Computed values

α-cristobalite SiO2(101) with 2.4 OSiMe3 and 2.4 OH per nm², O atom (in a molecule with no bond to the surface; bonded to C; accepting an H bond from O) of intact adsorbed acetic acid, coverage 0.61 per nm² by r2SCAN ΔSCF on r2SCAN+rVV10 geometries (remark: its lab check passed, but had no case like this; one of several forms of this termination; at best metastable, as a reacted form is lower) -> O 1s binding energy (referenced to the vacuum level of the adsorbate-free surface, calibrated to one measured line) 537.14 eV, O 1s relative binding energy (substrate line set to zero) -0.13 eV, O 1s CLS in the initial-state approximation, relative to the substrate peak -0.14 eV, final-state contribution to the O 1s core-level shift relative to the substrate peak 0.01 eV